1. monolayer InSe stacked on monolayer GaSe: r²SCAN+rVV10 with HSE06 band edges conduction-band edge of InSe above that of GaSe -0.701 eV
2. monolayer WTeS stacked on monolayer ZrS2: r²SCAN+rVV10 with HSE06 band edges conduction-band edge of WTeS above that of ZrS2 0.599 eV
3. InSe on MoS2: r²SCAN+rVV10 with HSE06 band edges conduction-band edge of InSe above that of MoS2 0.111 eV
4. monolayer WS2 stacked on monolayer GaSe: r²SCAN+rVV10 with HSE06 band edges conduction-band edge of WS2 above that of GaSe -0.435 eV
5. monolayer GeS stacked on monolayer ZrSe3: r²SCAN+rVV10 with HSE06 band edges conduction-band edge of GeS above that of ZrSe3 1.468 eV
6. monolayer W0.75Mo0.25S2 stacked on monolayer WSeS: r²SCAN+rVV10 with HSE06 band edges conduction-band edge of W0.75Mo0.25S2 above that of WSeS 0.096 eV
7. monolayer PdS2 stacked on monolayer PtTe2: r²SCAN+rVV10 with HSE06 band edges conduction-band edge of PdS2 above that of PtTe2 -0.059 eV
8. MoSeS on In2Se3-oct: r²SCAN+rVV10 with HSE06 band edges conduction-band edge of MoSeS above that of In2Se3-oct 0.948 eV